Calculated properties

We ran PBEsol on BeCdHgSe3 (space group Cm) and found that its bulk elastic modulus is 58 GPa.
When 1T-VSe2 (space group P-3m1) (+0.8% biaxial strain in the (0001) plane) is calculated with r²SCAN+D3(BJ)+SOC, the net magnetic moment μ is 0.36 μB/atom.
When ClBr (space group P21/c) is calculated with B1WC, the computed E_g is 2.63 eV.
When Cs4RbCuO2Te (space group P4/mmm) is calculated with PBEsol, the computed direct band gap is 0.757 eV.
When TaPdCu (space group P-6m2) (on the lattice of TaNiCu) is calculated with r²SCAN, the N(E) within ~0.2 eV of E_F is 0.560 states/eV per atom, the average Fermi velocity is 5.466 10⁵ m/s, the isotropically averaged Drude plasma energy is 6.601 eV, the basal-plane Drude plasma energy ħω_p is 6.020 eV, the free-carrier plasma energy in the c direction is 7.631 eV and the bulk resistivity × MFP, directional mean is 7.476 10⁻¹⁶ Ω m².
We ran HSE06 on B3N2P (space group R32) and found that its computed E_g is 2.67 eV.
We ran HSE06 on AlSi₅Mo₂Ru₄ (space group I4/mmm) and found that its computed E_g is 0.00 eV.
We ran PBEsol on Cd5SSe4 (space group R3m) and found that its minimum optical phonon frequency ω_min at the Γ point (imaginary modes negative) is 24.32 1/cm.